Calculated properties

With GGA-PBEsol, we obtain for diffusion of the pair of substitutional B and a vacancy on Si sites along the (211) twin boundary in C11b MoSi2 (remark: not checked against measurements) a segregation energy from the same defect in bulk MoSi2 (negative if bound) of -1.93 eV.